GaAs(001)-c(4×4)α, otherwise clean, reaction H2(g) + CH3* → H* + CH4(g) (exchange with a surface group; the molecule's H atom bonds to the surface group's C atom, and the rest of the molecule stays on the surface) at a surface Ga atom, H on a neighbouring As, middle dimer of its block, 1.28 nm² cell
functional: transition-state theory on rev-vdW-DF2//r2SCAN+rVV10
remark: not checked against measurements
log10 of the number of barrier crossings per second per free site from the gas at 1 Torr, 400 °C: -8.7

InGaZnO4 glass, reaction Ga-O + CH3OH → Ga-OCH3 + H-O of one molecule with one Ga-O bond, typical 1.86 Å bond, attacked Ga [5 O], leaving O [2 Ga, 1 In, 1 Zn, 91°, 100° and 158° to the bond]
functional: PBE0-D3(BJ) on r2SCAN+rVV10 geometries
remark: not checked against measurements; a learned potential made the glass; other bonds change too; the search is unsure in glasses with a metal; includes a lasting rearrangement of the glass
pre-reactive complex energy relative to the separated reactants (free molecule and empty glass): 2.37 eV

zircon-type hafnium silicate, phosphorus–titanium complex (PSi–TiHf), charge -3, spin 1, about C1 symmetry, nucleus: O with 1 Si at 1.61 Å, 1 Hf at 2.06 Å and 1 Ti at 2.24 Å, 2.24 Å from the atom with the most spin
functional: HSE
p-orbital spin population in the atom's PAW sphere: 0.003 electrons

GaN(10-10) (clean surface), surface Ga atom (bonded to 3 N, and to F of the adsorbate; 0.1 Å below the adsorbate-free surface's top heavy atom; Ga-N 1.83 to 1.93 Å, Ga-adsorbate F 2.04 Å) beside intact adsorbed SiF4, adsorbate coverage of 1.01 per nm²
functional: r2SCAN ΔSCF on r2SCAN+rVV10 geometries
remark: its lab check passed, but had no case like this; partly dissociated, with a bond stretched by over 18%
Ga 2p3/2 chemical shift referenced to the substrate's own Ga 2p3/2 line: 0.59 eV
Ga 2p3/2 BE shift from the substrate line (initial-state part only): 0.29 eV
ΔBE_final(Ga 2p3/2) vs. substrate peak: 0.30 eV

monoclinic hafnia, aluminum–tungsten complex (AlHf–WHf), charge +1, atom: W with 7 O at 1.88 to 2.28 Å, part of the defect
functional: HSE06 ΔSCF on r2SCAN geometries
remark: such values missed their lab check, which had only other elements
W 4f core-level shift with respect to W_Hf in the +2 charge state: -0.47 eV

Zn,Mo-codoped polar orthorhombic ZrO2 (Pca2₁) with 6.25% Zn and 6.25% Mo on the cation sites, stress-free, Zr28Zn2Mo2O64 SQS supercell, one configuration
functional: HSE06 on r2SCAN+rVV10 geometries
remark: not checked against measurements
calculated band gap (counting any defect levels): 3.23 eV

aqueous [Sn(NH2OH)2(H2O)2]²⁺, distorted seesaw, singlet, ligand bound by 2 O on N, protonated at amine N ×2; ligand, in any protonation state: hydroxylamine
functional: B3LYP-D4/C-PCM with no outer waters
length of the O–H bond to the most positive H atom: 0.972 angstrom
zero-point energy (ZPE): 358.3 kJ mol⁻¹
Sn coordination number: 4

α-Al2O3 (space group R-3c), Ge on Al's site next to Zr on Al's site, charge -1, spin 1/2, about C3 symmetry, nucleus: O with 2 Al at 1.78 to 1.79 Å and 1 Zr at 2.02 Å, 2.63 Å from the atom with the most spin, mean of 3 alike
functional: r2SCAN on HSE06 geometries
remark: in a test radical the isotropic part was over 25% off the all-electron value
isotropic hyperfine interaction with the oxygen-17 nucleus: -1.10 MHz
¹⁷O anisotropic hfi parameter (A∥ − a)/2: -2.67 MHz

C (space group Fd-3m), As on C's site next to Be on C's site, in its lowest form at each charge
functional: HSE
lowest eigenvalue of the elastic dipole tensor in charge state -1, with the Fermi level at the VBM (positive for lattice expansion): 36.4 eV
intermediate principal component of the defect elastic dipole in charge state -1, Fermi energy at the valence-band maximum, positive for a defect that expands the host: 42.4 eV
P_1 in the -1 charge state for E_F = E_v (elastic dipole principal values ordered P_1 ≥ P_2 ≥ P_3, positive for dilatation of the crystal): 42.4 eV

near-interface Si dangling-bond defect backed by one Si and two O in SiO2 on Si(110), 1.4 Å into the amorphous SiO2 from interface 1, total charge 0, reaction: Si-F + H2O → Si-OH + HF
functional: HISS
remark: one path at one site in one model; a route with other bond changes is lower; the products have a lower arrangement; not checked against measurements
backward barrier: 0.89 eV

Cl migration along the fcc Rh Σ11 (113)[1-10] symmetric tilt GB
functional: r²SCAN
remark: this method missed its lab check
migration energy of the substitutional chlorine–rhodium vacancy complex along [1-10]: 1.66 eV
migration energy of the substitutional chlorine–rhodium vacancy complex along [33-2]: 2.22 eV
energy barrier for Cl interstitial or interstitialcy migration along [1-10]: 0.95 eV
energy barrier for Cl interstitial or interstitialcy migration along [33-2]: 1.41 eV

reaction Al(N(CH3)2)(Cp)* → Al(N(CH3)2)* + (Cp)* on Al/Cu-terminated η2-CuAl(001) (axes b < c < a)
functional: harmonic transition-state theory on r2SCAN+rVV10//rev-vdW-DF2
remark: the same calculation in rev-vdW-DF2 missed its lab check on barriers
log10 of the forward rate constant in s⁻¹ at 200 °C: 6.7
log10 of the forward rate constant in s⁻¹ at 300 °C: 7.7
log10 of the forward rate constant in s⁻¹ at 400 °C: 8.4
log10 of the reverse rate constant in s⁻¹ at 300 °C, per site at unit coverages: 6.6

subsurface interstitial F under the Co/Si-terminated CoSi2(110) surface, the most weakly bound atom of an adsorbed layer of 9.9 F atoms/nm² (8 per cell), with the others left on the surface, most stable site 2.15 to 4.3 Å deep
functional: rev-vdW-DF2
remark: the layer reconstructs the surface, and other reconstructions may be lower; a host atom moved far off its site
maximum host displacement Δr_max due to all F atoms in the cell: 1.38 angstrom
elastic energy stored in the cell's host lattice by all its fluorine atoms: 4.78 eV

amorphous Ga-Zn oxide (Ga:Zn = 2:1), O atom (bonded to 2 Ga and 1 Zn; 3.32 Å from the defect) at an O vacancy holding two H (charge +2; as one H on metal and a hydroxyl; the missing O was bonded to 2 Ga and 2 Zn; nearest metals Ga at 1.7 Å, Ga at 2.3 Å, Zn at 2.4 Å, Zn at 2.5 Å and Ga at 3.5 Å)
functional: r²SCAN
remark: not checked against measurements; a learned potential made the glass; without the cell's charged background, about 0.2 eV higher per unit of positive charge; with the core hole its sign may differ
initial-state O 1s core-level binding energy shift relative to the O average in the defect-free film: 0.26 eV
initial-state contribution to the O 1s binding energy shift, referenced to the same atom with no defect present: 0.06 eV

O vacancy near the HfO2/SiO2/Si0.75Ge0.25(001) interface (Si0.75Ge0.25 strained to Si), 0.7 Å into the amorphous SiO2 from interface 1, the upper (001) face of Si0.75Ge0.25 against SiO2, total charge 0, reaction: Si-Si + HF → Si-F + H-Si
functional: r²SCAN
remark: one path at one site in one model; the products have a lower arrangement; only H's modes are counted; not checked against measurements
ZPE correction to the forward barrier (H): -0.174 eV
ΔZPE of the forward barrier for D: -0.123 eV
change in reverse barrier height due to zero-point energy, H case: -0.100 eV
zero-point energy correction to the reverse barrier for deuterium: -0.071 eV
reaction ZPE change, products minus reactants, with ¹H: -0.073 eV
zero-point energy contribution to ΔE of reaction, with deuterium: -0.052 eV

diamond cubic silicon (space group Fd-3m, #227), antimony-vacancy complex (SbSi–VSi), lowest-energy configuration for each charge state
functional: r²SCAN
remark: the spin is unsure
relaxation volume in charge state 0: -6.5 Å³
lowest (most negative or least positive) strain derivative of the formation energy among defect orientations, (001) biaxial tension, q = 0: -11 meV/%
maximum dE_f/dε over defect orientations for biaxial tensile strain in the (001) plane, charge state 0: 173 meV/%
strain derivative of the defect formation energy for uniaxial stress along [110] (tensile strain positive), charge state 0, minimum over defect orientations: -16 meV/%
strain derivative of the defect formation energy for uniaxial stress along [110] (tensile strain positive), charge state 0, maximum over defect orientations: 163 meV/%